DFT results

[Stillinger-Weber (force field)] Zn₂Cd₂SSeTe₂ (space group Amm2, orthorhombic): shear modulus (VRH average) = 27.11 GPa, E_VRH = 70.61 GPa, highest Gamma-point phonon wavenumber of the calculated cell = 407.6 cm⁻¹, excess enthalpy over a mechanical mixture of Amm2 Cd₄SSeTe₂ and Amm2 Zn₄SSeTe₂ = 11.83 meV per atom, isotropic Poisson ratio (VRH) = 0.302, aggregate compressional wave velocity V_P = 4.168 km/s
[r2SCAN meta-GGA] MgZn₃S₃Se (space group P3m1, trigonal), (112̄0) slab, 3.9 Å film: E_surf = 0.42 J m-2